Calculated properties

At the r2SCAN meta-GGA level, monoclinic HfTa4C2N2 (C2/m) shows a volume per atom of 12.1 A^3/atom.

At the MACE-MPA-0 (machine-learned potential) level, CaBiO3 (R-3) shows a volume per atom of 15.4 A^3/atom.

According to r2SCAN meta-GGA, K2AgAuSeS (Cm) has a volume per atom of 26.3 A^3/atom.

At the PET-OMAD-S+D3(BJ) (machine-learned potential) level, rhombohedral Hg3ZnTe4 (R3m) shows a volume per atom of 31.7 A^3/atom.